First-principles data

DFT (r2SCAN) predicts that the point defect W<sub>Ga</sub> in GaP (gallium(III) phosphide) (q = +1, spin state 2S = 2) has a distance from W to P (the 4 nearest P) of 2.36 Å and a stretching force constant between W and P (the 4 nearest P) of 10.9 eV/Å².